Calculated properties

Task: estimate the HSE06-D3(BJ)//r²SCAN+rVV10 result for H2 adsorbed on amorphous MoO3 with 4.1 OH per nm² (a model of molybdenum's native oxide), carrying the product of O-H* + MoO2Br2 → O-MoO2Br* + HBr (1.46 nm² cell) (remark: not checked against measurements; one patch of a glass that a learned potential made; the precursor's own reaction is doubtful).
Answer: molecular adsorption energy (negative if bound) -0.09 eV

Task: estimate the rev-vdW-DF2//r²SCAN+rVV10 result for the reaction Ru(EtCp)2 → C14H17Ru* + H* (by C-H scission; Ru(EtCp)2 = bis(ethylcyclopentadienyl)ruthenium) at a full inhibitor layer of imidazole (bound by imidazole → C3H3N2* + ½ H2; 4.4 per nm²) on clean Ru(0001) (1.57 nm² cell) (remark: not checked against measurements; the inhibitors move aside, over an unknown barrier).
Answer: reaction energy (from the separated reactants to the adsorbed products) 1.04 eV

Task: estimate the transition-state theory on rev-vdW-DF2//r²SCAN+rVV10 result for the reaction Ru(C6H6)(chd) → C12H13Ru* + H* (by C-H scission; Ru(C6H6)(chd) = (benzene)(1,3-cyclohexadiene)ruthenium) on bare (001) face of TiSi2 in the C54 structure (Strukturbericht notation) (1.57 nm² cell, gas at 10 Pa) (remark: this method missed its lab check on sticking probabilities; a higher saddle may lie on the way; the slab has a lower form).
Answer: log10 of the reverse rate constant in s⁻¹ (250 °C) 9.4 and log10 of the reaction probability per collision (250 °C) 0.0

Q: What does rev-vdW-DF2//r²SCAN+rVV10 give for the reaction Al(iBu)3 → C12H26Al* + H* (by C-H scission; Al(iBu)3 = triisobutylaluminium) at a full inhibitor layer of butanethiol (bound by BuSH → C4H9S* + ½ H2; 5.9 per nm²), less one molecule per cell, on clean Mo(110) (1.54 nm² cell) (remark: not checked against measurements)?
A: The reaction energy (from the separated reactants to the adsorbed products) is 0.29 eV.